1. Ti2PdSi2 (C2/m): r2SCAN unscreened plasma energy of free electrons 2.41 eV, least unscreened plasma energy over polarisations 2.20 eV, lowest plasmon 18.44 eV, sunlight absorbed by an opaque piece 45 %, daylight through a 10 nm film 25 %, width of hyperbolic range 0.00 eV
2. CaLa2As2 (P4/mbm): r2SCAN+rVV10 unscreened plasma energy of free electrons 1.67 eV, least unscreened plasma energy over polarisations 1.55 eV, lowest plasmon 11.94 eV, sunlight absorbed by an opaque piece 62 %, daylight through a 10 nm film 44 %, width of hyperbolic range 0.00 eV
3. Y2RhAgGa4 (Amm2): r2SCAN unscreened plasma energy of free electrons 3.89 eV, least unscreened plasma energy over polarisations 3.46 eV, lowest plasmon 14.13 eV, plasmonic quality −ε1/ε2 at 633 nm 0.03, sunlight absorbed by an opaque piece 45 %, daylight through a 10 nm film 28 %
4. Nb2AuGa3 (P63/mmc): r2SCAN unscreened plasma energy of free electrons 2.65 eV, least unscreened plasma energy over polarisations 2.08 eV, lowest plasmon 17.31 eV, sunlight absorbed by an opaque piece 45 %, daylight through a 10 nm film 18 %, width of hyperbolic range 0.00 eV